Computed values

- InN₂Sc in P3m1, neutral Sc antisite on the In site (site 1 of 3), 36-site supercell, all Δμ = 0 relative to the elemental phases: LDA (remark: doubtful: it includes the strain energy of another functional's geometry) formation enthalpy -4.40 eV
- Ag₂F in P3̄m1, (101̄0)-oriented surface, 12.5-Å-thick slab: MS2 (remark: doubtful: it includes the strain energy of another functional's geometry) γ_surf 0.75 J/m2
- MoTe₄W in C2/m: HSE06@PBE computed bandgap 1.16 eV
- WS2, neutral S vacancy in a sheet, 36-atom cell: PBEsol ionisation energy 5.72 eV
- MgO₆Zn₅ in P3m1: PBE formation enthalpy -1.62 eV per atom
- Ga₂S₂Se in Cc, (010)-oriented surface, 13.1-Å-thick slab: rev-vdW-DF2 CBM depth below vacuum 4.78 eV
- Al₅As₄Sb in R3m: PBEsol electron effective mass 0.32 m₀
- CoIr₃Si₄ in Pm: MACE-MPA-0 (machine-learned potential) bulk modulus K 188 GPa
- AlCu₂GaO₄ in Pnnm: PBE (remark: doubtful) hole eff. mass (directional harmonic avg.) 4.224 m₀
- BiLi₄Nb₂O₁₂Ta in C2: PBE electron effective mass 0.65 m₀
- NaTl-type LiCd in Fd-3m, (111) surface, 7.6 Å film: rSCAN electron work function 4.21 eV
- Hg₂STe in R3m, Au substituting for Hg (next to 3 S and 1 Te), 1-in-14 replacement: PBEsol (remark: doubtful: it includes the strain energy of another functional's geometry) ΔE_sub 0.78 eV
- Cu3Au-type CdPt₃, Ga substituting for Cd, 1-in-8 replacement: PBEsol ΔE_sub -0.98 eV
- B1 ClK, (110)-oriented surface, 13.3-Å-thick slab: PBEsol computed bandgap 4.47 eV; vs measured: bulk ClK (Fm-3m): band gap 8.4 eV (direct)
- GeMoSi in Pmn2₁: PET-OMat-S (machine-learned potential) formation enthalpy -0.24 eV per atom
- AsGaIn₂P₂ in Cc: PET-MAD-S 1.6 (machine-learned potential) formation enthalpy -0.40 eV per atom
- zinc-blende GaSb in F4̄3m, (110)-oriented surface, 11.0-Å-thick slab: PBEsol CBM depth below vacuum 4.00 eV; vs measured: electron affinity 4.06 eV (single crystal, (110) face, photoelectric threshold minus gap)
- MoNbSe₄ in Pmma, atomically thin sheet, layer count 2: PBE+D3(BJ) electron work function 5.51 eV
- CdMg₃O₈Zn₄ in P3m1: MACE-MPA-0 (machine-learned potential) elastic constant C44 33.11 GPa, max. Γ phonon freq. (computed cell) 536.3 cm⁻¹, ΔE_mix vs. P3m1 CdZnO₂ and P3m1 MgZnO₂ 1.481 meV per atom, Poisson's ratio νH in the Hill approximation 0.356, vL (polycrystal) 5.894 km s⁻¹, vt (polycrystal) 2.783 km s⁻¹
- AlGaN₂ in P3m1, (112̄0)-oriented surface, 9.4-Å-thick slab: PBEsol nearest-neighbor distance averaged over all atoms 1.864 Å, vertical distance between the film's topmost and bottommost nuclei 7.979 Å, minimum nearest-neighbour distance 1.797 Å
- BiSbTe₃, neutral Te vacancy (next to 3 Bi and 3 Sb) in a sheet, 35-site supercell, all Δμ = 0 relative to the elemental phases: PET-OMat-S+D3(BJ) (machine-learned potential) formation enthalpy 2.01 eV
- KNaH2 in P4/mmm, (110) surface, 7.7 Å film: PBEsol ionisation energy 3.69 eV
- Bi₂Sb₂Se₃Te₃ in C2/m, (010)-oriented surface, 8.4-Å-thick slab: LDA ionisation energy 4.75 eV
- Cl₄Zr in P2/c: PBE+D3(BJ) (remark: doubtful) nearest-neighbor distance averaged over all atoms 2.395 Å